First-principles data

Calculations on the reaction Ta(CH3)3Cl* → Ta(CH3)3* + Cl* on Si-terminated TaSi2(10-12) with rev-vdW-DF2 yield a d(Ta–Cl) at the transition state for the bond being cleaved of 3.11 angstrom, a magnitude of the TS imaginary frequency with the slab atoms held fixed of 124 cm⁻¹, a transition-state net Bader charge of the adsorbate of -0.50 e and a zero-point energy contribution to the forward activation barrier of -0.02 eV.